First-principles data

PtCeN [Cmcm] by r2SCAN -> density 10.99 g/cm3, cohesive energy 5.87 eV atom⁻¹, DOS at E_F 0.211 per eV per atom
BeSiP2 [Pna2_1] by r2SCAN -> density 2.46 g/cm3, decomposition energy ΔE_d (compound minus competing phases) 13 meV/atom, cohesive energy 4.25 eV atom⁻¹